Simulation summary

| compound | case | method | remark | s-orbital spin population in the atom's PAW sphere [electrons] | spin-up minus spin-down p occupancy of the atom's PAW sphere [electrons] |
|---|---|---|---|---|---|
| amorphous InGaZnO4 of low density (5.24 g/cm³) | O atom (neighbours Ga at 1.81 Å (which has 3 O), Ga at 1.86 Å (4 O), Zn at 2.13 Å (4 O); 3.41 Å from the defect) at an O vacancy (charge +1; the missing O was bonded to 2 Ga and 1 Zn; nearest metals Ga at 1.8 Å, Ga at 1.8 Å, Zn at 2.1 Å, Zn at 2.9 Å and Zn at 3.6 Å) | r2SCAN | a learned potential made the glass; the structure isn't a minimum in HSE06; this form is never the stable one in HSE06 | 0.004 | 0.056 |